{"compound": "Mg2O3Zn", "space_group": "Immm, orthorhombic", "system": "element: Zn, temperature: 2000, vacancies: 2", "method": "PET-MAD, by classical dynamics", "remark": "an upper limit", "log₁₀ D*(Zn) (value or upper bound, 2000 K, 2% Zn vacancies, uMLIP MD) [cm²/s]": -6.92, "log σ_ion (or upper bound) for Zn from uMLIP MD at T = 2000 K and 2% Zn-site vacancy concentration [S/cm]": -2.15}